Simulation summary

When cyclo[C(CC)CHCHCHCH]_ad → CHCHCHCHCCC_ad on the (110) surface of Mo is calculated with RPBE//rev-vdW-DF2, the activation energy (E$_a$) relative to the adsorbed reactant state is 0.97 eV.